First-principles data

When the reaction Al(CH3)3(g) → Al(CH3)2* + CH3* (dissociative adsorption; Al(CH3)2 goes to the As atom and CH3 to the Ga atom) at the two atoms of one dimer (bare Ga and bare As) on clean GaAs(001)-c(4×4)α (the dimer is the middle one of its block, 1.28 nm² cell) is calculated with r2SCAN+rVV10, the Al-As bond length of the newly formed bond in the product is 2.49 angstrom and the C-Ga bond length of the newly formed bond in the product is 1.96 angstrom.